DFT results

compound & space group & theory & density ρ [g/cm^3] & average distance from each atom to its closest neighbor [Å] & lattice parameter a [Å] & c-axis lattice parameter [Å] & average In-site bond length (6 nearest neighbors) [Å] \\
\hline
V₄C₂InSn & P-6m2, no. 187 & DFT-r2SCAN & 7.204 & 2.247 & 3.049 & 13.21 & 2.909 \\